1. HfTa₄Ir₅(1 1 0) surface (space group P4/mmm), 6.1 Å thick: HSE06 DOS within ~0.2 eV of EF 0.626 states/eV per atom
2. Zr₃W₃N₄(1 0 0) surface (space group C2), 15.7 Å thick: r2SCAN DOS within ~0.2 eV of EF 0.473 states/eV per atom